Simulation summary

* MnCo4Pd (space group P2/m), (110) facet, t_film = 8.9 Å: HSE06 magnetic moment per atom 2.01 μB/atom
* Zr2CSi (space group Pmn21), (100) surface, 8.0 Å film: r2SCAN (remark: doubtful: it includes the strain energy of another functional's geometry) surface energy γ 1.50 J/m2
* L10 AuCu, Mn-on-Cu substitution (Mn_Cu), substituted fraction x = 1/16: mBEEF density of states within about 0.4 eV of the Fermi energy 0.290 states/eV per atom, spin polarization near the Fermi level -5.23 %, total spin moment per cell 4.623 μ_B, largest atomic spin magnetic moment 4.235 μ_B
* Ba2Cu4GeSb3 (space group P-4m2): AM05 density of states within about 0.4 eV of the Fermi energy 0.344 states/eV per atom
* PtGe2, (110) thin film, t ≈ 11 Å, outermost Pt atoms replaced with Ir: HSE06 density of states within about 0.2 eV of the Fermi energy 0.350 states/eV per atom
* RhCo4 (space group R-3m): PET-OMat-S (machine-learned potential) incompressibility 176 GPa
* Al6P5As (space group C222): PET-OMat-S (machine-learned potential) Hill-averaged shear modulus G_H 45.68 GPa, Hill-averaged Young's modulus 115.1 GPa, Poisson's ratio (Hill) 0.260, estimated Vickers hardness (empirical correlation) 6.897 GPa
* CuGePS (space group R3m), (11-20) facet, t_film = 5.6 Å: PBEsol density of states within about 0.2 eV of the Fermi energy 0.390 states/eV per atom